Computed values

GGA-PBE gives Al4B2P5N in P1, No. 1 a density of 2.641 g/cm³, a mean distance to the nearest neighbour of 1.945 Å, a lattice constant a of 5.779 Å, a lattice constant b of 6.072 Å, a lattice constant c of 6.139 Å and a mean distance from Al to its nearest neighbour of 2.057 Å.